Computed values

We ran DFT-PBEsol on the (010) surface of SrSO3 in P21/m (10.5 Å film) and found that its γ_surf is 0.6 J m-2.
When the (100) face of N2 S2 Sr5 in C2/m, monoclinic (thickness t = 11.3 Å) is calculated with HISS, the theoretical lowest direct bandgap is 2.125 eV.
When Zr substituting for Hf in HfTiNi2Ge4 in P4mm (1 in 4) is calculated with DFT-r2SCAN, the electronic DOS in a window of about ±0.4 eV centered on the Fermi energy is 0.643 states/eV per atom.
When a neutral chlorine antisite on the nitrogen site in C2 Cl1 N2 Ni1 Rb1 in I4/mmm, tetragonal (calculated in a cell of 28 atoms) is calculated with DFT (LDA) (remark: doubtful: the run may have ended in a false, metastable or unconverged electronic or spin state), the theoretical width of the largest electronic gap close to EF is 1.116 eV and the theoretical energy gap between occupied and unoccupied states is 0.000 eV.